First-principles data

- α-quartz GeO<sub>2</sub> (space group P3<sub>1</sub>21), yttrium-hydrogen pair (Y<sub>Ge</sub>–H<sub>i</sub>), charge state 0, C1 symmetry: RPBE at r2SCAN's lattice H–O bond length at the defect (72-site supercell, single k-point) 0.993 Å, H···O separation between the defect's hydrogen atom and the nearest acceptor it points towards in the 72-site cell with a single k-point 1.92 Å
- β-Ga2O3 (space group C2/m), Ti on Ga's site next to interstitial H, charge +1, at a 6-fold site of Ga, C1 symmetry: r2SCAN H-O bond distance at the defect site 0.984 Å, H···O distance from the defect H atom to the nearest acceptor it points toward 1.876 Å, total spin magnetic moment 1 μ_B
- cubic Y<sub>2</sub>O<sub>3</sub>, germanium-hydrogen pair (Ge<sub>Y</sub>–H<sub>i</sub>), charge state +2, C1 symmetry: HSE06 at r2SCAN's lattice H-O bond distance at the defect site 0.983 Å, H···O distance from the defect H atom to the nearest acceptor it points toward 1.779 Å